GGA-PBEsol run on tantalum metal (space group No. 229), Bi on Ta's site at the ⟨100⟩ edge dislocation, ⟨100⟩(011) slip system, dislocation line along ⟨011⟩, one defect every 9.3 Å along the dislocation finished: shortest interatomic distance to Bi at the core = 2.78 Å, Löwdin atomic charge of Bi at the dislocation core = -0.08 e, separation between the most favourable binding site and the centre of the dislocation core = 2.4 Å, percentage excess in Voronoi volume at its preferred site in the pristine core = 15.1 %